At the r2SCAN+rVV10 level, a surface O atom (bonded to Si, and to Si of the adsorbate; 0.4 Å below the adsorbate-free surface's top heavy atom) beside the adsorbed product of the step O-H* + Si2Cl6 → O-Si(SiCl3)Cl2* + HCl (SiCl3 = trichlorosilyl) on amorphous SiO2 with 4.1 OH per nm² (coverage 0.69 per nm²) (remark: one small patch, and a learned potential made the glass; the surface is metastable, as it has a lower form; the product may have lower forms) shows a d(O–Si) of 1.62 Å and a r(O_surf–Si_ads) of 1.61 Å.